SiAs$_{4}$Te$_{7}$ (space group No. 164) / r2SCAN+rVV10 / As–Te nearest-neighbor distance: 2.82 Å / Si–Te nearest-neighbor distance: 2.86 Å
zinc iridium sulfide ZnIr$_{2}$S$_{4}$ (space group No. 227) / DFT-r2SCAN / Ir–S nearest-neighbor distance: 2.37 Å / Zn–S nearest-neighbor distance: 2.39 Å
AgMnLa$_{2}$As$_{2}$O$_{2}$ (space group No. 115) / DFT-r2SCAN / La–O nearest-neighbor distance: 2.39 Å / Ag–As nearest-neighbor distance: 2.61 Å / Mn–As nearest-neighbor distance: 2.61 Å
tetragonal CdAg$_{2}$I$_{4}$ (space group No. 121) / r2SCAN+rVV10 / Cd–I nearest-neighbor distance: 2.81 Å / Ag–I nearest-neighbor distance: 2.82 Å
Ba2HfSnO6 (space group Fm-3m) / DFT-r2SCAN / Sn–O nearest-neighbor distance: 2.07 Å / Hf–O nearest-neighbor distance: 2.08 Å / Ba–O nearest-neighbor distance: 2.94 Å
delta-Al$_{3}$Pd$_{2}$ / DFT-r2SCAN / Pd–Al nearest-neighbor distance: 2.52 Å
yttrium hafnium oxide Y$_{2}$HfO$_{5}$ (space group No. 63) / DFT-r2SCAN / Hf–O nearest-neighbor distance: 2.02 Å / Y–O nearest-neighbor distance: 2.18 Å
CuGaGeS4 (space group I-4) / DFT-r2SCAN / Ge–S nearest-neighbor distance: 2.24 Å / Ga–S nearest-neighbor distance: 2.29 Å / Cu–S nearest-neighbor distance: 2.30 Å
Sr$_{3}$SeS$_{2}$ (space group No. 164) / r2SCAN+rVV10 / Sr–S nearest-neighbor distance: 3.02 Å / Sr–Se nearest-neighbor distance: 3.09 Å
Re$_{2}$TbSiC (space group No. 63) / DFT-r2SCAN / Re–C nearest-neighbor distance: 1.94 Å / Re–Si nearest-neighbor distance: 2.47 Å / Tb–C nearest-neighbor distance: 2.72 Å
Ga$_{4}$HgAs$_{4}$S (space group No. 160) / DFT-r2SCAN / Ga–S nearest-neighbor distance: 2.28 Å / Ga–As nearest-neighbor distance: 2.46 Å / Hg–As nearest-neighbor distance: 2.55 Å
Cs$_{2}$SiP$_{2}$ (space group No. 72) / r2SCAN+rVV10 / Si–P nearest-neighbor distance: 2.28 Å / Cs–P nearest-neighbor distance: 3.49 Å
Zr$_{2}$CN (space group No. 166) / DFT-r2SCAN / Zr–C nearest-neighbor distance: 2.32 Å / Zr–N nearest-neighbor distance: 2.33 Å
cesium holmium bromide Cs$_{3}$Ho$_{2}$Br$_{9}$ (space group No. 167) / r2SCAN+rVV10 / Ho–Br nearest-neighbor distance: 2.68 Å / Cs–Br nearest-neighbor distance: 3.82 Å
Cs2LiInCl6 (space group R-3m) / r2SCAN+rVV10 / In–Cl nearest-neighbor distance: 2.52 Å / Li–Cl nearest-neighbor distance: 2.53 Å / Cs–Cl nearest-neighbor distance: 3.63 Å
barium bismuth oxide Ba$_{4}$Bi$_{3}$O$_{10}$ (space group No. 139) / DFT-r2SCAN / Bi–O nearest-neighbor distance: 2.18 Å / Ba–O nearest-neighbor distance: 2.54 Å
CaPb5Br12 (space group C2/m) / r2SCAN+rVV10 / Ca–Br nearest-neighbor distance: 2.90 Å / Pb–Br nearest-neighbor distance: 3.03 Å
kesterite-type ZnCu$_{2}$GeSe$_{4}$ / DFT-r2SCAN / Cu–Se nearest-neighbor distance: 2.39 Å / Ge–Se nearest-neighbor distance: 2.41 Å / Zn–Se nearest-neighbor distance: 2.45 Å
tetragonal inverse spinel SnMg$_{2}$O$_{4}$ / DFT-r2SCAN / Mg–O nearest-neighbor distance: 1.98 Å / Sn–O nearest-neighbor distance: 2.03 Å
lithium strontium nickel fluoride LiSrNiF$_{6}$ (space group No. 163) / r2SCAN+U / Ni–F nearest-neighbor distance: 1.90 Å / Li–F nearest-neighbor distance: 2.02 Å / Sr–F nearest-neighbor distance: 2.43 Å
CoLaSeO$_{6}$ (space group No. 149) / r2SCAN+U / Se–O nearest-neighbor distance: 1.80 Å / Co–O nearest-neighbor distance: 1.90 Å / La–O nearest-neighbor distance: 2.43 Å
NiBr2 (space group R-3m) / r2SCAN+U+rVV10 / Ni–Br nearest-neighbor distance: 2.55 Å
Ag2CrO2 (space group P-3m1) / r2SCAN+U / Cr–O nearest-neighbor distance: 1.98 Å / Ag–O nearest-neighbor distance: 2.20 Å
NbEuNaKO$_{5}$ (space group No. 129) / DFT-r2SCAN / Nb–O nearest-neighbor distance: 1.84 Å / Na–O nearest-neighbor distance: 2.27 Å / Eu–O nearest-neighbor distance: 2.45 Å / K–O nearest-neighbor distance: 2.85 Å